r²SCAN+rVV10 gives one Ru atom on suspended monolayer 1H-MoS2 where the two S atoms of one column are both exchanged for O (TS for passing through the sheet) a deformation energy of the sheet of 7.39 eV.
r²SCAN+rVV10 gives Hf adatom on a free-standing 1H-WSe2 monolayer with a V_Se2 column vacancy (top and bottom Se of the same column missing) (TS for passing through the sheet) a deformation energy of the sheet of 7.63 eV.